Calculated properties

crystal; case; functional; remark; result
Si(100)-(2×1):H with one H bonded to each Si of every dimer; band of the symmetric Mo-O stretch of O bonded to Mo (one mode per cell) at the reacting site after the step Si-H* + MoO2Cl2 → Si-MoO2Cl* + HCl, cell area 1.2 nm²; DFT (PBEsol); the product may have lower forms; mean internuclear distance r of the bonds taking part in the stretch 1.690 Å
α-cristobalite SiO2(101) slab bearing 4.9 single silanols (≡Si-OH) per square nanometer of surface; "band of the antisymmetric Si-O stretch of O bonded to C and Si (mixed with the skeletal bend at Si bonded to C and three O; one mode per cell) at the reacting site after the step O-H* + Si(nPr)(OMe)3 → O-Si(nPr)(OMe)2* + MeOH, cell area 1.6 nm²"; rev-vdW-DF2; the product may have lower forms; mean internuclear distance r of the bonds taking part in the stretch 1.656 Å
β-Si3N4(0001) covered with NH2 (6.0 nm⁻²) and NH (6.0 nm⁻²); band of the N-H stretch of NH bonded to two Si (one mode per cell) at the reacting site after the step N-HfCl3* + NH3 → N-HfCl2(NH2)* + HCl (earlier: HfCl4 binds at N-H and loses Cl as HCl), cell area 1.5 nm²; r²SCAN+rVV10; the product may have lower forms; "mean internuclear distance r of the bonds taking part in the stretch 1.017 Å; longitudinal Cartesian force constant between the bonded atoms 39.8 eV/Å²"